Computed values

## delafossite ScCuO₂ (R-3m), (10-10) biaxial strain, ε = +2%
DFT (PBEsol) results
energy relative to the unstrained structure: 9.841 meV per atom
average in-plane stress (σxx + σyy)/2 (tensile > 0): 6.310 GPa

## cubic CdSe (F-43m), (001) biaxial strain, ε = +1.6%
vdW-DF-cx results
energy relative to the unstrained structure: 1.498 meV per atom
average in-plane stress (σxx + σyy)/2 (tensile > 0): 0.570 GPa

## diamond cubic Sn, (001) biaxial strain, ε = +1.5%
GFN1-xTB (tight binding) results
energy relative to the unstrained structure: 2.766 meV per atom
average in-plane stress (σxx + σyy)/2 (tensile > 0): 0.860 GPa

## layered LiCoO₂ (R-3m), (0001) biaxial strain, ε = -1.5%
DFT (PBEsol) results
energy relative to the unstrained structure: 5.197 meV per atom
average in-plane stress (σxx + σyy)/2 (tensile > 0): -6.737 GPa

## Li₂O (Fm-3m), (001) biaxial strain, ε = -2%
PET-OMAD-S (machine-learned potential) results
energy relative to the unstrained structure: 4.531 meV per atom
average in-plane stress (σxx + σyy)/2 (tensile > 0): -4.751 GPa

## δ-WC, (0001) biaxial strain, ε = +1%
SevenNet-0 (machine-learned potential) results
energy relative to the unstrained structure: 3.988 meV per atom
average in-plane stress (σxx + σyy)/2 (tensile > 0): 5.881 GPa

## AlB₂N₂P (P3m1), biaxially strained by +1.5% in the (0001) plane, cell otherwise fixed
DFT (PBE) results
energy relative to the unstrained structure: 6.042 meV per atom
average in-plane stress (σxx + σyy)/2 (tensile > 0): 6.516 GPa

## KTaO₃ (Pm-3m), (001) biaxial strain, ε = -1.2%
PET-OMAD-S (machine-learned potential) results
energy relative to the unstrained structure: 5.653 meV per atom
average in-plane stress (σxx + σyy)/2 (tensile > 0): -6.149 GPa

## HfSiC₂ (P-4m2), biaxially strained by +1.5% in the (001) plane, cell otherwise fixed
DFT (PBEsol) results
energy relative to the unstrained structure: 6.648 meV per atom
average in-plane stress (σxx + σyy)/2 (tensile > 0): 5.472 GPa

## cubic BP, uniaxial ε_[111] = +1%, ε⊥ = 0
DFT-LDA results
energy relative to the unstrained structure: 1.511 meV per atom
stress along the uniaxial loading direction (positive for tension): 4.243 GPa

## MgZnO2 (R3m), +0.75% biaxial strain in the (0001) plane
PET-MAD-S 1.6 (machine-learned potential) results
energy relative to the unstrained structure: 1.203 meV per atom
average in-plane stress (σxx + σyy)/2 (tensile > 0): 2.058 GPa

## GaAlSb2 (P-4m2), +2.4% biaxial strain in the (001) plane, other dimensions held
PBEsol+D3(BJ) results
energy relative to the unstrained structure: 12.39 meV per atom
average in-plane stress (σxx + σyy)/2 (tensile > 0): 2.789 GPa